Simulation summary

Formula & Symmetry & System & Method & Remark & Formation energy per atom [eV atom⁻¹] \\
\hline
orthorhombic Ir2Co3Ni3 & Pmm2, orthorhombic & (1+1) SL & TM & doubtful: it includes the strain energy of another functional's geometry & 0.03 \\